Simulation summary

[N12] TiVNi2Si2Ge2 (space group Fmmm) (remark: doubtful: it includes the strain energy of another functional's geometry): mixing energy relative to TiVNi2Si4 and TiVNi2Ge4 in the I4/mmm structure = 5.486 meV/atom